| Formula | Symmetry | Case | Method | Heat of formation [eV atom⁻¹] |
|---|---|---|---|---|
| aluminum indium boride AlInB4 | Pmma, No. 51 | superlattice, 2/2 stacking | DFT (r2SCAN) | 0.35 |